At the DFT (r2SCAN) level, tetragonal BaMg2Ge [#129] shows an ε′(633 nm) of 6.1 and an ε2 at 633 nm of 23.
At the DFT (r2SCAN) level, Hf2ZrTaN4 [P2/m] shows an ε′(633 nm) of -20 and an ε2 at 633 nm of 5.6.
At the DFT (r2SCAN) level, tetragonal SrIrZn2Ga [#123] shows an ε′(633 nm) of 12 and an ε2 at 633 nm of 8.3.
At the DFT (r2SCAN) level, HfIr2Pt [P4/mmm] shows an ε′(633 nm) of 5.0 and an ε2 at 633 nm of 20.
At the DFT (r2SCAN) level, tetragonal Zr2Nb2Pt [#139] shows an ε′(633 nm) of -9.5 and an ε2 at 633 nm of 30.
According to DFT (r2SCAN), cubic Y3InB [#221] has an ε′(633 nm) of 3.5 and an ε2 at 633 nm of 9.9.
According to DFT (r2SCAN), Y2Pd4InGe3 [P-4m2] has an ε′(633 nm) of -6.5 and an ε2 at 633 nm of 12.
According to DFT (r2SCAN), LaRuPF [P4/nmm] has an ε′(633 nm) of 12 and an ε2 at 633 nm of 14.
According to DFT (r2SCAN), tetragonal MgHf4Zn [#123] has an ε′(633 nm) of -1.7 and an ε2 at 633 nm of 23.
At the DFT (r2SCAN) level, tetragonal ZrTiCu2 [#123] shows an ε′(633 nm) of -2.3 and an ε2 at 633 nm of 17.
According to DFT (r2SCAN), tetragonal Sr2Mg4Sn3Bi [#115] has an ε′(633 nm) of 16 and an ε2 at 633 nm of 16.
At the DFT (r2SCAN) level, tetragonal HfCuSi2 [#129] shows an ε′(633 nm) of 0.99 and an ε2 at 633 nm of 23.
At the r²SCAN+rVV10 level, monoclinic SiBiP [#9] shows an ε′(633 nm) of 9.9 and an ε2 at 633 nm of 4.3.
According to DFT (r2SCAN), rhombohedral YPd2CuAl4 [#166] has an ε′(633 nm) of -4.4 and an ε2 at 633 nm of 13.
At the DFT (r2SCAN) level, monoclinic Ba3Ga4Ge4 [#12] shows an ε′(633 nm) of 7.0 and an ε2 at 633 nm of 18.
At the DFT (r2SCAN) level, TiAuGa2 [Cmcm] shows an ε′(633 nm) of 2.2 and an ε2 at 633 nm of 28.
At the DFT (r2SCAN) level, tetragonal PrFeSi [#129] shows an ε′(633 nm) of 0.72 and an ε2 at 633 nm of 14.
According to DFT (r2SCAN), tetragonal Pd4Pt4Ag [#139] has an ε′(633 nm) of -19 and an ε2 at 633 nm of 19.
At the DFT (r2SCAN) level, hexagonal PtZnIn [#189] shows an ε′(633 nm) of -22 and an ε2 at 633 nm of 16.
At the DFT (r2SCAN) level, orthorhombic Sr3Mg2Au3Sn [#38] shows an ε′(633 nm) of -7.2 and an ε2 at 633 nm of 15.
According to DFT (r2SCAN), orthorhombic Mg2ZnIn2 [#38] has an ε′(633 nm) of -27 and an ε2 at 633 nm of 24.
At the DFT (r2SCAN) level, cubic LaGa [#221] shows an ε′(633 nm) of -2.2 and an ε2 at 633 nm of 23.
According to DFT (r2SCAN), trigonal Hf2ZrRh3 [#164] has an ε′(633 nm) of -5.5 and an ε2 at 633 nm of 14.
According to DFT (r2SCAN), trigonal BaSrZn2In2 [#164] has an ε′(633 nm) of -9.2 and an ε2 at 633 nm of 16.
According to DFT (r2SCAN), tetragonal Fe3Pd [#123] has an ε′(633 nm) of -3.8 and an ε2 at 633 nm of 17.
According to DFT (r2SCAN), SrMg4Ge2 [P42/mnm] has an ε′(633 nm) of 5.6 and an ε2 at 633 nm of 26.
According to DFT (r2SCAN), hexagonal Zr3N2S [#194] has an ε′(633 nm) of -16 and an ε2 at 633 nm of 25.
At the DFT (r2SCAN) level, Hf2Ta3Ir [P63/mmc] shows an ε′(633 nm) of -1.3 and an ε2 at 633 nm of 31.
At the DFT (r2SCAN) level, Sc2Zr3NbN6 [C2/m] shows an ε′(633 nm) of -12 and an ε2 at 633 nm of 4.3.
At the DFT (r2SCAN) level, hexagonal HfZnAl [#187] shows an ε′(633 nm) of 5.3 and an ε2 at 633 nm of 19.
According to r²SCAN+rVV10, monoclinic La3CSe2 [#15] has an ε′(633 nm) of 7.0 and an ε2 at 633 nm of 5.3.
According to DFT (r2SCAN), Hf3PtCu2Zn3 [P-62m] has an ε′(633 nm) of 9.8 and an ε2 at 633 nm of 27.